Computed values

Within r2SCAN meta-GGA, CoRhAl₆ (space group P6̄m2, No. 187) is found to have a net magnetization of 0.00 μB per atom. KMoF₄ (space group P2₁/c, No. 14) was studied in r2SCAN meta-GGA, where its net magnetization equals 0.00 μB per atom. Within HSE06+D3, PtSn₃S₈ (space group P4₃32, No. 212) is found to have a net magnetization of 0.00 μB per atom. Within r2SCAN meta-GGA, Nb₅Te₄ (space group I4/m, No. 87) is found to have a net magnetization of 0.00 μB per atom. Within r2SCAN+U, WO (tungsten monoxide) (space group Cccm, No. 66) is found to have a net magnetization of 0.00 μB per atom. Within r2SCAN+rVV10, SnGe₂I₆ (space group R3̄, No. 148) is found to have a net magnetization of 0.00 μB per atom. Within rev-vdW-DF2, In₂Sb₂B₃N₃Te₆ (space group P3, No. 143) is found to have a net magnetization of 0.00 μB per atom. ScHfTi (space group P-6m2) was studied in r2SCAN meta-GGA, where its net magnetization equals 0.00 μB per atom.